{"compound": "orthorhombic TaNb3Bi4", "space_group": "#25", "method": "PET-OMAD-S (machine-learned potential)", "V/N [Å³/atom]": 22.4}
{"compound": "Hf2Zr2Se4Te3S", "system": "2D sheet, +1% uniaxial strain along the shortest lattice vector", "method": "HSE06", "remark": "doubtful: the step to a band edge, which was taken from another method's bands, may not hold here", "electron affinity [eV]": 5.00}
{"compound": "monoclinic Sn2Ge2SSe3", "space_group": "#6", "system": "4.5 GPa", "method": "r²SCAN+rVV10", "computed lowest direct bandgap [eV]": 0.400}
{"compound": "Zn2STe", "space_group": "R3m", "system": "-0.8% biaxial strain in the (0001) plane", "method": "HSE06@PBE", "computed lowest direct bandgap [eV]": 1.116}
{"compound": "WSeTe", "system": "2D sheet, +2.25% uniaxial strain along the shortest lattice vector", "method": "HSE06@PBE", "computed lowest direct bandgap [eV]": 1.845}
{"compound": "monoclinic VNbS4", "space_group": "#14", "method": "PBEsol", "V/N [Å³/atom]": 17.3}
{"compound": "HfZr3O8", "space_group": "P-4m2", "method": "PBEsol", "remark": "doubtful: it includes the strain energy of another functional's geometry", "ΔEf [eV atom⁻¹]": -3.63}
{"compound": "hexagonal LaY", "space_group": "#187", "system": "+3.6% equibiaxial strain in (0001), other strain components zero", "method": "PBE", "remark": "doubtful", "strain energy Es [meV/atom]": 22.17}
{"compound": "cubic Sr2CaMoO6", "space_group": "#225", "system": "3 GPa", "method": "PBE", "lattice parameter along the a axis [angstrom]": 8.257, "density ρ [g/cm^3]": 4.806, "⟨dNN⟩ [angstrom]": 2.146, "shortest bond length from O to its first coordination sphere [angstrom]": 1.914, "maximum distance from O to its first-shell neighbors [angstrom]": 1.914, "volumetric strain [%]": -2.428}
{"compound": "tetragonal In2AlP2As", "space_group": "#119", "method": "PBE0@PBE", "computed lowest direct bandgap [eV]": 2.228}
{"compound": "tetragonal niobium diarsenide", "space_group": "#139", "method": "LDA (VWN)+SOC", "remark": "doubtful", "average Fermi velocity [10⁵ m/s]": 7.998}
{"compound": "BiSbS3", "system": "2D sheet, -1.6% equibiaxial in-plane strain", "method": "LDA", "computed lowest direct bandgap [eV]": 1.176}
{"compound": "trigonal B2AsSb", "space_group": "#156", "system": "-2.4% equibiaxial strain in (0001), other strain components zero", "method": "PBE", "computed lowest direct bandgap [eV]": 1.469}
{"compound": "orthorhombic FeCoNi2", "space_group": "#51", "system": "+0.8% (001) biaxial strain", "method": "MACE-MPA-0 (machine-learned potential)", "V/N [Å³/atom]": 11.3}
{"compound": "orthorhombic BST50", "space_group": "#38", "method": "r²SCAN", "remark": "without LO-TO splitting", "highest-frequency Γ mode without LO–TO splitting [cm-1]": 722}
{"compound": "In2Ga2Se3Te", "space_group": "P3m1", "method": "PET-MAD-S 1.6+D3(BJ) (machine-learned potential)", "V/N [Å³/atom]": 28.4}